Simulation summary

formula; symmetry; case; theory; remark; mean outward relaxation of the nearest neighbours around the defect [Å]; maximum host-atom displacement Δr_max [Å]
O8Ru3Ti; P2/m; neutral missing Ti atom (v_Ti), 48-atom supercell; DFT (r2SCAN); -; 0.229; 0.238
AsBr2Ca4P; P2/m; neutral missing Ca atom (v_Ca) (next to 1 As, 3 Br and 2 P), 32-atom supercell; DFT (r2SCAN); -; 0.080; 0.184
B2Pt5; P-1; neutral missing B atom (v_B), 28-atom supercell; DFT (r2SCAN); -; -0.068; 0.159
AuIn3S8Sn2; R3m; neutral missing In atom (v_In), 28-atom supercell; DFT (r2SCAN); -; -0.035; 1.029
MnNi5Pt2; Pmmm; neutral missing Mn atom (v_Mn), 32-atom supercell; DFT (PBEsol); -; -0.029; 0.039
La3O6Sc; R-3; neutral missing Sc atom (v_Sc) (site 2 of 2), 40-atom supercell; DFT (r2SCAN); -; 0.491; 0.543
In2OSc4; I4/mmm; neutral Sc antisite on the In site (Sc_In), 35-atom supercell; DFT (r2SCAN); -; 0.061; 0.347
AlGeV6; Pm-3; neutral vanadium antisite on the Ge site, 32-atom supercell; DFT (r2SCAN); -; -0.017; 0.025
AlCa2Ge4Pt3; P-4m2; neutral Pt antisite on the Ge site (Pt_Ge) (site 3 of 3), 30-atom supercell; DFT (r2SCAN); -; 0.143; 0.399
FeIr6Mo; P4/mmm; neutral missing Fe atom (v_Fe), 32-atom supercell; DFT (r2SCAN); not the ground state; -0.002; 0.042
Ba5Bi2P; P-1; neutral missing Ba atom (v_Ba) (13-fold site), 32-atom supercell; DFT (r2SCAN); -; -0.083; 3.744
GeSiSn2; P6_3mc; neutral missing Sn atom (v_Sn) (next to 1 Ge and 3 Sn), 32-atom supercell; DFT (r2SCAN); -; -0.515; 0.578
Al3Ga7; P-1; neutral Ga antisite on the Al site (Ga_Al) (next to 2 Al and 10 Ga), 30-atom supercell; DFT (r2SCAN); -; 0.018; 0.054
BiPt9Sn2; P4/mmm; neutral Sn antisite on the Pt site (Sn_Pt) (site 3 of 4), 24-atom supercell; DFT (r2SCAN); -; -0.003; 0.165
Co2CuY5; Fmmm; neutral missing Cu atom (v_Cu), 32-atom supercell; DFT (r2SCAN); -; 0.044; 0.162
Mo4Cr5; I4/mmm; neutral Mo vacancy, 27-atom cell; DFT (r2SCAN); -; -0.016; 0.066
Al2GeO7Si; Cc; neutral missing O atom (v_O) (site 3 of 7), 44-atom supercell; hybrid DFT (HSE06); -; -0.067; 0.215
Br6CoCs2Sc; P-3m1; neutral missing Br atom (v_Br), 30-atom supercell; DFT (r2SCAN); -; -0.063; 0.310
CdO2Zn; I-42d; neutral missing Cd atom (v_Cd), 32-atom supercell; DFT (r2SCAN); -; 0.205; 0.213
F6LiScTl2; Fm-3m; neutral missing Tl atom (v_Tl), 40-atom supercell; DFT (r2SCAN); -; 0.062; 0.142
ThP2S6; P42/m; neutral P vacancy, 36-atom cell; hybrid DFT (HSE06); -; -0.291; 1.232
Ge4La2RhRu3; P-4m2; neutral missing La atom (v_La), 30-atom supercell; DFT (r2SCAN); -; -0.009; 0.046
AuBa2Pd3Sn4; P-4m2; neutral missing Sn atom (v_Sn) (site 1 of 3), 30-atom supercell; DFT (r2SCAN); -; 0.113; 0.192
MoVS2Se2; Pm; neutral S-on-Mo antisite (next to 4 S and 2 Se), 24-atom cell; r2SCAN+D3(BJ); -; 0.046; 0.192
AsMnRu2; P4/mmm; neutral missing As atom (v_As), 32-atom supercell; DFT (r2SCAN); -; 0.100; 0.192
MoNi7; Fm-3m; neutral Ni antisite on the Mo site (Ni_Mo), 32-atom supercell; DFT (r2SCAN); -; -0.018; 0.018
MgPdZnZr; F-43m; neutral Zr antisite on the Mg site (Zr_Mg), 32-atom supercell; DFT (r2SCAN); -; -0.031; 0.111
AlBrI2; Cm; neutral Br vacancy, 36-atom cell; HSE06+D3; -; -0.173; 0.325
Al3N4Ti; I4/mmm; neutral missing Al atom (v_Al) (site 1 of 2), 40-atom supercell; DFT (r2SCAN); -; 0.131; 0.132
CHf2Mo4N5; C2; neutral missing Hf atom (v_Hf), 36-atom supercell; DFT (r2SCAN); -; 0.056; 0.246
Cd7Se6Te; R3m; neutral missing Cd atom (v_Cd) (site 5 of 7), 42-atom supercell; DFT (r2SCAN); -; -0.149; 0.242
AlPd2ScSr; I-4m2; neutral missing Pd atom (v_Pd), 25-atom supercell; DFT (r2SCAN); -; 0.053; 0.136